Simulation summary

Ge₂Si₃ [Cm, No. 8], neutral silicon vacancy (next to 1 Ge and 3 Si), 30-site supercell, μ_Si at the Si-rich limit
functional: LDA
remark: doubtful: it includes the strain energy of another functional's geometry
defect formation energy: 3.03 eV

Al₄BSb₅ [Imm2, No. 44]
functional: PET-MAD-S 1.6+D3(BJ) (machine-learned potential)
V/N: 26.5 A^3/atom

Nb₄N₅ [I4/m, No. 87]
functional: PET-OMat-S (machine-learned potential)
ΔHf: -1.00 eV per atom

RuCo₃Ni₂ [P3m1, No. 156]
functional: PET-OMat-S (machine-learned potential)
elastic constant C44: 82.91 GPa

stishovite (silicon dioxide) [P4₂/mnm, No. 136], (110) surface plane, 5.9 Å thick film
functional: PBEsol
E_vac − E_VBM: 8.14 eV
experiment: SiO2 (amorphous): ionisation energy = 9.4 eV

Mg2BiVO6 [Pnma], neutral V vacancy, 40-atom cell
functional: HSE06
remark: doubtful
calculated widest gap in the density of states around EF: 2.412 eV

WS₃ (tungsten trisulphide) [P4/ncc, No. 130]
functional: LDA
remark: doubtful: it includes the strain energy of another functional's geometry
ΔHf: -0.46 eV per atom

TiHfZrNbO₈ [Pmmm, No. 47]
functional: MACE-MPA-0 (machine-learned potential)
V/N: 12.3 A^3/atom

MnFe₅ [P2/m, No. 10]
functional: PBEsol
minimum interatomic distance: 2.393 Å

Zn₂SSe [P3m1, No. 156], neutral zinc vacancy (site 6 of 6), 36-atom supercell
functional: PBE
remark: doubtful: the moment doesn't fit the electron count, so bands are partly filled on this k-mesh
net spin magnetic moment per cell: 0.690 Bohr magnetons
max. atomic spin moment ms: 0.058 Bohr magnetons

MgZnO₂(010) surface [Pmc2₁, No. 26], 17.0 Å thick film
functional: PW91
remark: doubtful: it includes the strain energy of another functional's geometry
E_surf: 0.93 J m-2

ScHO₂ [Cmc2₁, No. 36], two-dimensional crystal, layer number N = 1
functional: PET-OMat-S+D3(BJ) (machine-learned potential)
energy of cleavage: 1.00 J m-2